First-principles data

| Formula | System | Functional | Remark | Result |
|---|---|---|---|---|
| ScSi(010) slab with one C atom substituted at the Si site 2.1 Å below its Sc-terminated surface | axes c < a < b | RPBE on rescaled rev-vdW-DF2 geometries | the same calculation in rev-vdW-DF2 missed its lab check on pure metals; reference state: run without spin, though it may be magnetic | energy of the impurity at this site relative to the same kind of site 5.4 Å deep (negative means more stable here) 0.01 eV |
| Al,Sc-codoped t-Hf0.5Zr0.5O2 (P42/nmc) with 6.25% Al and 6.25% Sc on the cation sublattice and 3.12% of O sites vacant for charge compensation | stress-free, Hf14Zr14Al2Sc2O62 SQS supercell, one configuration | r²SCAN+rVV10 | this method missed its lab check; the tetragonal cell is distorted, and is tetragonal only on average; the cell is held, and may deform if free; linear only in small fields | mean static dielectric constant at fixed strain 40.5; smallest principal static relative permittivity, strain-clamped 24.8; intermediate principal static κ at fixed strain 38.2; largest principal static dielectric constant at fixed strain 58.3 |
| GaAs | arsenic on the gallium site complexed with hydrogen at an interstitial site, charge +1, atom: Ga with 4 As at 2.44 to 2.50 Å, 4.0 Å from the defect | r²SCAN ΔSCF | such values missed their lab check, which had only other elements; one k-point can split like atoms by about 0.3 eV | Ga 2p BE shift vs. pristine crystal 0.29 eV; Ga 2p BE shift due to initial-state effects, relative to the perfect lattice 0.30 eV; final-state contribution to the Ga 2p core-level shift relative to the perfect crystal -0.01 eV |
| Chevrel LiMo6S8 | crystal structure from r2SCAN | r²SCAN + spin-orbit coupling + Boltzmann transport with a constant mean free path | the same calculation in r2SCAN missed its lab check | 1/(e·abs(mean RH)) at 295 K 9.54 ×10²² cm⁻³; Hall mobility at 295 K normalized to a 1 nm mean free path 0.186 cm2/V·s |
| amorphous In-Ga-Zn-O (In:Ga:Zn = 1:3:2) | O atom (bonded to 2 Ga and 1 Zn; 3.54 Å from the defect) at interstitial H (charge -1; as a hydroxyl; nearest metals Ga at 2.4 Å, Zn at 2.5 Å, Zn at 2.5 Å, Zn at 2.7 Å and Ga at 2.7 Å) | HSE06 on r²SCAN geometries | such values missed their lab check; a learned potential made the glass; metals trap two of the electrons, and in HSE06 such forms are almost never as stable as charge +1; includes a lasting rearrangement of the glass | nuclear quadrupole coupling constant C_Q of ¹⁷O 4.76 MHz |
| gas-phase dissociative electron attachment e⁻ + C2H3F → CHF=CH⁻ + H | parent molecule: fluoroethylene | PBE0-D3(BJ)//ωB97X-D3(BJ) | not checked against measurements | thermodynamic threshold energy at 0 K 3.37 eV |
| otherwise H-covered Si(001)-2×1 | band of the symmetric C-H stretch of CH3 bonded to Ge (one mode per cell) at the reacting site after the step SiH3CH3(g) → SiH3* + CH3* (at the two atoms of one dimer (bare Ge and bare Ge)), 2.4 nm² cell | r²SCAN+rVV10 | the product may have lower forms | mean bond distance of the stretching bonds 1.091 Å; k∥ (Cartesian, interatomic, along the bond) 30.9 eV/Å² |
| regular Zn-O bond near the a-HfO2/a-InGaZn4O7 interface | 0.2 Å into the amorphous HfO2 from interface 1, total charge 0, reaction: among the atoms of Zn-O + H2O, a step that breaks O-Hf and O-H and forms Ga-O, Zn-O, Zn-O, O-Hf and O-H | HSE06 | one path at one site in one model; a more direct path may be much lower; an end point may not be fully relaxed; the products have a lower arrangement; not checked against measurements | Ea,rev 0.27 eV |
| interstitial H near the interface of amorphous ZrO2 on amorphous SiO2 | 1.3 Å into the amorphous SiO2 from interface 1, bonded to 1 O at charge +1, bonded to 1 Si at charge -1 | TASK | one site in one model; one charge is only metastable; the H stays a proton, with its electrons on the stack's own atoms; the same calculation in HSE06 missed its lab check | thermodynamic charge-state transition energy (+1/0) measured from the valence band top of amorphous ZrO2 5.12 eV |
| CCCHCHCHCO(ads) → CCHCHCHCC(ads) + O(ads) on the Cu(111) surface | - | harmonic transition-state theory on optB88-vdW//rev-vdW-DF2 | the same calculation in rev-vdW-DF2 missed its lab check on barriers | base-10 logarithm of the forward reaction rate constant in s⁻¹ at 200 °C -1.8; base-10 logarithm of the forward reaction rate constant in s⁻¹ at 300 °C 0.4; base-10 logarithm of the forward reaction rate constant in s⁻¹ at 400 °C 1.9; log10 of the reverse rate coefficient in s⁻¹ per surface site at 300 °C, for unit coverages of the reacting species 5.3 |
| α-cristobalite SiO2(101) with 4.9 single silanols per nm² | reaction O-SiH(NMe2)2* + H2O → O-SiH(NMe2)(OH)* + HNMe2 (co-reactant's ligand exchange; following O-H* + SiH(NMe2)3 → O-SiH(NMe2)2* + HNMe2; the grafted Si is bonded to one O of the surface), 1.63 nm² cell | r²SCAN+rVV10 | not checked against measurements; other bonds change too | E_rxn (separated products vs. separated reactants) -0.43 eV |
| borosilicate glass with four B to 15 Si (modelled as Si30B8O72) | reaction B-O + H2O → B-OH + H-O of one molecule with one B-O bond, mean over 3 typical bonds | r²SCAN on r²SCAN+rVV10 geometries | barely checked against measurements; the glass is a bond-switching model; probably about 0.2 eV too low, to judge by coupled cluster on molecules | TS energy (relative to the isolated molecule and bare glass) 0.85 eV; activation barrier ΔE‡ referenced to the molecule's most stable precursor state at the bond 1.19 eV |
| amorphous TiO2 surface bearing 4.1 OH groups per nm² | reaction O-H* + HfCl4 → O-HfCl3* + HCl at a full inhibitor layer of pyridine (bound by pyridine + H* → C5H6N*; 1.4 per nm²), less one molecule per cell,, 1.46 nm² supercell, gas pressure 10 Pa | transition-state theory on rev-vdW-DF2//r²SCAN+rVV10 | not checked against measurements; one patch of a glass that a learned potential made; with estimated vibrations | Arrhenius parameter Ea for the rate constant from the adsorbed state at 250 °C 1.29 eV; common logarithm of the forward reaction rate coefficient (per second, from the adsorbed state) at 250 °C 0.7; log10 of the backward rate constant (s⁻¹) at 250 °C 10.3; activation energy from the local Arrhenius slope for gaseous product desorption at 250 °C 0.31 eV; decadic logarithm of the rate constant for release of the gaseous product from the surface in s⁻¹ at 250 °C 12.8; log10 of the fraction of impinging molecules that react at 250 °C 0.0 |
| CH3OH(ads) on RuAl(100) with Al termination | - | rev-vdW-DF2 | - | ΔE_ZPE,ads 0.05 eV; q_Bader(ads) -0.15 e; adsorption-induced work function change at a coverage of one adsorbate per 1.07 nm² -0.63 eV; maximum harmonic vibrational wavenumber of the adsorbate 3396 cm⁻¹ |
| AlN(0001) with 0.75 ML NH2 + 0.25 ML NH3 on the surface Al atoms | MoO2Cl2 adsorbed, surface cell area 1.00 nm² | HSE06-D3(BJ)//r²SCAN+rVV10 | not checked against measurements; includes a surface proton's move; the polar slab has an unscreened field | energy of molecular adsorption, with negative values meaning bound -1.11 eV |
| free-standing (-101) slab of monoclinic (P21/c) HfO2 with 8 cation layers | NH3 uptake: 3 per 35 Å² per face | r²SCAN+rVV10 | not checked against measurements | surface stress along the 5.18 Å cell edge (tensile positive) -0.02 N/m; surface stress in the in-plane direction orthogonal to the 5.18 Å edge of the surface cell (positive values tensile) 1.06 N/m; surface shear stress magnitude along the 5.18 Å cell vector 0.08 N/m |
| 3C polytype of SiC (F-43m) with aluminum substituting for 3.7% of the carbon at a dopant density of 1.8×10²¹ cm⁻³ | neutral dopants in a periodic supercell, undoped r2SCAN lattice parameters, without SOC | TASK on r²SCAN geometries | not checked against measurements; the valence band edge is ill-defined | calculated mean energy of the lowest majority-spin impurity band in the gap (above the valence band edge) 0.59 eV; calculated bottom of the lowest majority-spin impurity band in the gap (above the valence band edge) 0.10 eV; calculated top of the lowest majority-spin impurity band in the gap (above the valence band edge) 1.65 eV; degree of filling of the lowest majority-spin impurity band in the forbidden gap 100 %; share on Al of the lowest majority-spin impurity band in the gap 21 %; share on Al's neighbors of the lowest majority-spin impurity band in the gap 34 % |
| (2×1)-O/Mo(110) with 1/2 ML of O at 3-fold sites | reaction BuSH → SBu* + H* (by S-H scission, on the surface's metal atoms; BuSH = butanethiol), surface cell area 1.12 nm² | r²SCAN+rVV10 | - | QTAIM charge of the reacting Mo atom at the transition state 0.48 e; QTAIM charge of the reacting S atom at the transition state -0.22 e; QTAIM charge of the reacting H atom at the transition state 0.00 e |
| polar orthorhombic (Pca21) HfO2 with Mg on 3.12% of the cation sites and compensating vacancies on 1.56% of the O sites | uniform cation-plane-crossing switching path through Pbcm (oxygen crosses), (111) film, ε_biax = 0%, one quasirandom Hf31MgO63 cell | r²SCAN+rVV10 | - | transition-state volume per cation 32.59 Å3; calculated Eg (at the transition state) 3.99 eV |
| amorphous SiOCN with 11 at.% H (Si40O40N18C10H14 model) | reaction Si-N + H2 → Si-H + H-N of one molecule with one Si-N bond, at one 1.73 Å bond picked as typical, with the attacked Si bonded to 2 O, 1 N and 1 C, and the leaving N to 3 Si at angles of 116° and 118° to the bond, in the product | r²SCAN+rVV10 | the glass is a bond-switching model; the attacked bond doesn't fully break | d(Si–N) between the attacked and leaving atoms 2.09 Å; distance between the attacked Si and the attacking H of the molecule 1.50 Å; interatomic distance between the reacting molecule's attacking H and the migrating H 3.20 Å; N···H distance (leaving atom to transferred atom) 1.03 Å |
| the reaction Al(CH3)2Cl* → Al(CH3)2* + Cl* on Al-terminated θ-CuAl2(001) precovered with 2.2 acac per nm² | 1.83 nm² cell, acac: acetylacetonate | optB88-vdW//rev-vdW-DF2 | the same calculation in rev-vdW-DF2 missed its lab check on clean surfaces' barriers; the layer has a lower arrangement that the search missed; the saddle has no imaginary mode on a rigid slab; the surface itself rearranges; any barrier to entering the layer is left out | saddle-point energy with respect to the gaseous reactant -0.98 eV |
| sapphire (Al2O3) | magnesium at the aluminum position complexed with a vacancy on the oxygen sublattice, charge 0, spin 1/2, about C1 symmetry, nucleus: Al with 5 O at 1.79 to 1.98 Å, 3.72 Å from the atom with the most spin | HSE06 | - | aluminum-27 nuclear quadrupole coupling eQV_zz/h 5.75 MHz; quadrupolar asymmetry parameter ηQ 0.24; integrated spin magnetization in the atom's Voronoi volume 0.104 electrons; atomic s spin population ρs (PAW sphere) 0.004 electrons; Np↑ − Np↓ in the atom's PAW sphere 0.010 electrons; d contribution to the site's PAW-sphere spin magnetisation 0.007 electrons |
| layer of adsorbed SiF on Si-terminated HfSi(210) (lattice parameters b < c < a) | supercell area of 1.07 nm² | optB88-vdW//rev-vdW-DF2 | not checked against measurements | ΔEf per adsorbate at θ = 3.7 nm⁻² (ref. HF(g), SiH4(g), H2(g)) -1.45 eV; ΔEf per adsorbate at θ = 7.5 nm⁻² (ref. HF(g), SiH4(g), H2(g)) -1.43 eV; ΔEf per adsorbate at θ = 9.4 nm⁻² (ref. HF(g), SiH4(g), H2(g)) -1.40 eV; ΔEf per adsorbate at θ = 11.2 nm⁻² (ref. HF(g), SiH4(g), H2(g)) -1.32 eV; ΔEf per adsorbate at θ = 12.2 nm⁻² (ref. HF(g), SiH4(g), H2(g)) -1.26 eV; ΔEf per adsorbate at θ = 13.1 nm⁻² (ref. HF(g), SiH4(g), H2(g)) -1.18 eV |
| gas-phase dissociation InMe2(dmp) → InMe(dmp) + CH3 | dmp: 3-dimethylaminopropyl | ωB97M-V//ωB97X-D3(BJ) | not checked against measurements | 0 K bond dissociation energy 2.86 eV |